Calculated properties

formula & space group & case & theory & remark & result \\
\hline
Ca2Pb4Te3Se3 & Pmmm & 1 + 1 superlattice & DFT (r2SCAN) & - & formation energy -1.0 eV/atom \\
YCu₃As₂ & P3̄m1 & - & DFT (r2SCAN) & - & formation energy -0.6 eV/atom \\
Y₃ZrIr₄ & P4/mmm & - & PET-OMAD-S (machine-learned potential) & - & volume 19 Å³/atom \\
Ag₂B & P6₃/mmc & - & DFT (LDA) & - & formation energy 0.7 eV/atom \\
BaCaO₄ & Cmmm & 1 + 1 superlattice & hybrid DFT (HSE06) & - & density 4.570 g/cm³; mean distance to the nearest neighbour 1.862 Å; lattice constant a 5.100 Å; lattice constant b 6.746 Å; lattice constant c 5.099 Å; mean distance from Ba to its 10 nearest neighbours 2.651 Å \\
NiAs-type TiSe & - & - & N12 & - & calculated band gap 0.0 eV \\
PdPtB & P2/m & 2 + 2 superlattice & MACE-MPA-0 (machine-learned potential) & doubtful: it relaxed to a cell whose proportions differ from the given one's by over 8% & formation energy -0.3 eV/atom \\
RbO & Cmce & - & DFT-PBEsol & - & volume 22 Å³/atom \\
NaCaSb & F-43m & - & TASK & doubtful & hole mass (harmonic mean over directions) 1.969 m_e \\
Ir₂GaGe & Pmc2₁ & 1 + 1 superlattice & DFT (LDA) & - & calculated band gap 0.0 eV \\
GdInO₃ & P3m1 & 1 + 1 superlattice & DFT-PBEsol & - & magnetic moment 1.4 μB/atom \\
NiIr2Si2 & P-3m1 & - & OFR2 & - & density of states within about 0.4 eV of the Fermi level 0.455 states/eV per atom \\